- Zr3O [P6322], H substituting for O, 1 in 6: vdW-DF2 substitution energy 5.62 eV
- ordered Ga₀.₂₅Al₀.₇₅N [P2₁], Si_Ga, substituted fraction x = 1/4: DFT-PBEsol substitution energy 0.97 eV
- ordered GaTe₀.₂₅Se₀.₇₅ [Pmn2₁], Ge_Ga (site 3 of 4), substituted fraction x = 1/16: MACE-MPA-0+D3(BJ) (machine-learned potential) substitution energy 1.00 eV
- Pb5CdS6 [C2/m], Bi substituting for Pb (site 3 of 3), 1 in 15: r2SCAN+SOC (remark: doubtful: it includes the strain energy of another functional's geometry) substitution energy 0.95 eV
- ordered Mg₀.₇₅Hg₀.₂₅S [P4̄3m], Na_Mg, substituted fraction x = 1/12: DFT-PBEsol substitution energy 2.57 eV
- Ta2WMoSe8 [P-6m2], Cl substituting for Se (site 2 of 4), 1 in 32: r2SCAN+D3(BJ) substitution energy 0.48 eV
- ordered CdSe₀.₇₅Te₀.₂₅ [Amm2], S_Te, substituted fraction x = 1/4: DFT-HSE06 substitution energy -0.48 eV
- TaMo₂TiS₈ [P6̄m2], Re_Mo, substituted fraction x = 1/6: r2SCAN+rVV10 substitution energy 1.44 eV
- BaInSb [Pnma], Bi substituting for Sb, 1 in 8: r2SCAN+D3(BJ)-ATM+SOC (remark: doubtful: it includes the strain energy of another functional's geometry) substitution energy 0.34 eV
- HfGa2-type Al₂Ti, Mo_Al (next to 8 Al and 4 Ti), substituted fraction x = 1/16: MACE-MPA-0 (machine-learned potential) substitution energy 0.48 eV
- Pt₃Ru₃MoTa [P6̄m2], Ni_Ru, substituted fraction x = 1/9: MACE-MPA-0 (machine-learned potential) substitution energy -0.13 eV
- ZnHg₂CdTe₄ [P4̄2m], Ga_Zn, substituted fraction x = 1/4: DFT (LDA) (remark: doubtful: it includes the strain energy of another functional's geometry) substitution energy 0.52 eV
- TaNbW2 [F-43m], Ti substituting for Nb, 1 in 8: r2SCAN+SOC substitution energy 0.14 eV
- Ru2Ni [Cmcm], Co substituting for Ni, 1 in 12: DFT-HSE06 (remark: doubtful: it includes the strain energy of another functional's geometry) substitution energy 0.73 eV
- Zn₅Mg₂O₇ [C2/m], Al_Zn (site 1 of 3), substituted fraction x = 1/15: r2SCAN+D3(BJ) (remark: doubtful) substitution energy -1.63 eV
- Sn₂Cu₅Sc [P4/mmm], Y_Sc, substituted fraction x = 1/4: r2SCAN+SOC substitution energy 0.17 eV